Calculated properties

Q: What does HSE06-D3(BJ)//r²SCAN+rVV10 with a ωB97M-V cluster correction give for the etch step (*N)2(*NH)SiF + HF(g) + NH3(g) → (*N)(*NH)SiF2 + *NH + NH3(g) (HF breaking the Si-N back bond (to *N), with NH3 as the proton's relay) on (0001) surface of β-Si3N4 terminated by F (6.0 nm⁻²) and NH (6.0 nm⁻²) (computational cell spanning 1.50 nm² in the surface plane) (remark: not checked against measurements)?
A: The E_coads (both molecules before reaction, negative when bound) is -1.05 eV.

Task: estimate the r²SCAN ΔSCF on r²SCAN+rVV10 geometries result for a surface Rh atom (bonded to 9 Rh, and to S of the adsorbate; 0.1 Å above the adsorbate-free surface's top heavy atom; one of 2 alike) beside intact adsorbed MeSH on bare Rh(111) (coverage 1.01 per nm²) (remark: its lab check passed, but had no case like this; at best metastable, as a reacted form is lower).
Answer: Rh 3d5/2 BE (vs. EF, one-point calibration to experiment) 307.11 eV, rhodium 3d5/2 core-electron binding energy shift (ΔCEBE) from the same level in the substrate -0.11 eV, ΔBE_initial(Rh 3d5/2) vs. substrate peak -0.25 eV and ΔBE_final(Rh 3d5/2) vs. substrate peak 0.14 eV

Task: estimate the DFT-HSE06 result for O interstitial near the m-HfO2(001)/a-SiO2 interface (0.1 Å into the amorphous SiO2 from interface 2, bonded to 2 Si at charge 0, bonded to 2 Si at charge -2, Fermi level at the VBM of monoclinic HfO2, against O2 molecules) (remark: one site in one model; includes a wider rearrangement of the stack; the defect moves or rebonds away from this site; its depth differs with its charge; not checked against measurements).
Answer: formation energy for a defect charge of -2 4.14 eV

Task: estimate the r²SCAN+rVV10 result for zinc blende AlN co-doped with 12.5% Li and 12.5% Ta on the cation sites (zero pressure, one Al36Li6Ta6N48 SQS).
Answer: average AIM (Bader) charge of Al 2.49 e, average AIM (Bader) charge of Ta 2.47 e, average AIM (Bader) charge of Li 0.87 e and average AIM (Bader) charge of N -2.28 e